Calculated properties

Crystal; Symmetry; Theory; Calculated E_gap [eV]
LiCuAs; #129; DFT-r2SCAN; 0.0
YZn3N3; #194; DD-r²SCANH with spin-orbit coupling; 1.9